{"compound": "IrPtNi4Al6", "space_group": "P1, #1", "method": "LDA", "density of states within about 0.4 eV of the Fermi level [states/eV per atom]": 0.384}
{"compound": "NiAg11Sn4", "space_group": "Pmm2", "method": "OFR2", "density of states within about 0.4 eV of the Fermi level [states/eV per atom]": 0.339}